Q: What does DFT-r2SCAN give for Gd2 O1 S2 in P21/c?
A: The mean electron effective mass is 4.00 electron masses.

Q: What does DFT-r2SCAN give for the Sr-Sc-Ag compound SrSc4Ag5 in P4/mmm?
A: The bulk modulus is 72 GPa.

Task: estimate the DFT-r2SCAN result for B2 Ca2 Pd6 Pt1 Sr1 in R-3m.
Answer: field gradient Vzz (B) -0.44 ×10²¹ V/m², field gradient's asymmetry (B) 0.00, quadrupole coupling size (B) 0.434 MHz and highest NQR line (B) 0.217 MHz

Task: estimate the DFT-HSE06 result for Sr3AcMn2O8 in Amm2.
Answer: calculated gap of one spin 4.34 eV

Task: estimate the DFT-r2SCAN result for the Ti-Mo-Rh compound TiMoRh6 in P4/mmm.
Answer: field gradient Vzz (Ti) -0.21 ×10²¹ V/m², field gradient's asymmetry (Ti) 0.00, quadrupole coupling size (Ti) 1.23 MHz, highest NQR line (Ti) 0.264 MHz, field gradient Vzz (Mo) 0.54 ×10²¹ V/m² and field gradient's asymmetry (Mo) 0.00

Q: What does DFT-r2SCAN give for Sc3Fe2Ge3 (scandium iron germanide) in Cmcm?
A: The electrons per atom (filled shells, Sc 3d) is 1.9, the band centre from the Fermi level (filled shells, Sc 3d) is -1.87 eV, the electrons per atom (filled shells, Fe 3d) is 6.8, the band centre from the Fermi level (filled shells, Fe 3d) is -2.43 eV, the electrons per atom (filled shells, Ge 4s) is 1.4 and the band centre from the Fermi level (filled shells, Ge 4s) is -9.16 eV.

Task: estimate the DFT-r2SCAN result for Ti2MnB2 in P4/mbm.
Answer: field gradient Vzz (Ti) -1.46 ×10²¹ V/m², field gradient's asymmetry (Ti) 0.19, quadrupole coupling size (Ti) 8.73 MHz, highest NQR line (Ti) 1.86 MHz, field gradient Vzz (Mn) 4.12 ×10²¹ V/m² and field gradient's asymmetry (Mn) 0.00

Task: estimate the DFT-r2SCAN result for BaSrCuSi3 in Fmmm.
Answer: states at the Fermi level 0.15 per eV per atom

Q: What does DFT-HSE06 give for Ga2HfBr6 (gallium hafnium bromide) in P-31m?
A: The calculated band gap is 2.94 eV.

Q: What does DFT-r2SCAN give for the Ca-Pt-Cu-Ga compound Ca2Pt4CuGa3 in P-4m2?
A: The interband ε2 (3 eV) is 8.9 and the interband ε2 (5 eV) is 5.7.

Q: What does DFT-r2SCAN give for Pd6 S1 Sn1 Te1 in I4mm?
A: The nearest neighbours (Pd–S) is 2.33 Å, the nearest neighbours (Pd–Te) is 2.73 Å, the nearest neighbours (Pd–Sn) is 2.80 Å and the nearest neighbours (Pd–Pd) is 2.82 Å.

Task: estimate the DFT-r2SCAN result for the Hf-Pt-Ga compound HfPtGa in P-62m.
Answer: elastic constant (C11) 296 GPa, elastic constant (C12) 122 GPa, elastic constant (C13) 135 GPa, elastic constant (C33) 236 GPa and elastic constant (C44) 97.6 GPa

Q: What does DFT-r2SCAN give for LaTiSe3 (lanthanum titanium selenide) in Pnma?
A: The band centre from the valence band top (filled shells, Se 4p) is -3.20 eV.

Q: What does DFT-r2SCAN give for HfGe2 (hafnium germanide) in P6222?
A: The shear modulus is 94.5 GPa, the Young's modulus is 227 GPa, the Poisson ratio is 0.20, the density is 10.2 g/cm³, the hydrostatic bulk modulus is 126 GPa and the universal anisotropy index is 0.23.

Q: What does DFT-r2SCAN give for Rh2GaSi (rhodium gallium silicide) in P4/mmm?
A: The mean Bader basin volume (Rh) is 15.9 Å³, the mean Bader basin volume (Ga) is 12.3 Å³ and the mean Bader basin volume (Si) is 9.0 Å³.

Task: estimate the r2SCAN+SOC result for C16H11ClO2 in P-1.
Answer: valence spin splitting 0.00 meV, valence spin splitting coefficient α 0.00 eV Å, conduction spin splitting 0.00 meV and conduction spin splitting coefficient α 0.00 eV Å